Calculated properties

DFT (r2SCAN) predicts that Ta3WMn4 (Pmmm) has a states at the Fermi level per eV per atom of its element (Ta 5d) of 0.19, a states at the Fermi level per eV per atom of its element (W 5d) of 0.42 and a states at the Fermi level per eV per atom of its element (Mn 3d) of 0.29.

DFT (r2SCAN) gives MgMn<sub>3</sub>Pd<sub>4</sub> (Fmmm) a resistivity times mean free path along worst axis of 37.7 ×10⁻¹⁶ Ω m².

DFT (r2SCAN) predicts that CsPuNbO6 (Imma) has a nearest neighbours (Nb–O) of 1.95 Å, a nearest neighbours (Pu–O) of 2.03 Å and a nearest neighbours (Cs–O) of 3.31 Å.

r2SCAN + spin-orbit coupling gives Cd2SbP2I (C2/c) a valence spin splitting of 0.00 meV, a valence spin splitting coefficient α of 0.00 eV Å, a conduction spin splitting of 0.00 meV and a conduction spin splitting coefficient α of 0.00 eV Å.

DFT (r2SCAN) predicts that FeB-type SiTh has a field gradient Vzz (Th) of 8.35 ×10²¹ V/m², a field gradient's asymmetry (Th) of 0.34, a quadrupole coupling size (Th) of 628 MHz, a highest NQR line (Th) of 184 MHz, a field gradient Vzz (Si) of -3.40 ×10²¹ V/m² and a field gradient's asymmetry (Si) of 0.41.

r2SCAN+rVV10 predicts that BiRhSr (Pnma) has a volume of 24.8 Å³/atom.

DFT (r2SCAN) predicts that AlCuSrZn (R3m) has a shear modulus of 30.8 GPa, a Young's modulus of 77.8 GPa, a Poisson ratio of 0.26, a density of 4.58 g/cm³, a hydrostatic bulk modulus of 52.1 GPa and a universal anisotropy index of 2.4.

r2SCAN+rVV10 gives BTe<sub>5</sub>Y<sub>6</sub> (C2/m) a unscreened plasma energy of free electrons of 3.29 eV, a least unscreened plasma energy over polarisations of 3.21 eV, a lowest plasmon of 15.76 eV, a sunlight absorbed by an opaque piece of 66 %, a daylight through a 10 nm film of 60 % and a width of hyperbolic range of 0.00 eV.